We ran r2SCAN+rVV10 on the band of the Si-O stretch of OH bonded to Si (mixed with the motion of the slab's own bonds; 4 modes per cell) at the reacting site before the step O-H* + Hf(NEtMe)4 → O-Hf(NEtMe)3* + HNEtMe on amorphous SiO2 with 4.1 OH per nm² (1.5 nm² cell) (remark: one small patch, and a learned potential made the glass) and found that its mean length of the stretching bonds is 1.619 Å, its Cartesian force constant between the bond's two atoms (along the bond) is 28.0 eV/Å² and its share of the named motion in the band is 62 %.
When the band of the Si-H stretch of SiH bonded to two Cl and Ge (one mode per cell) at the reacting site after the step SiH2Cl2(g) → SiHCl2* + H* (at neighbouring atoms of two dimers in one row (bare Ge and bare Ge)) on clean, 2×1-reconstructed (001) face of silicon (2.4 nm² cell) is calculated with DFT (PBEsol) (remark: the product may have lower forms), the mean length of the stretching bonds is 1.494 Å.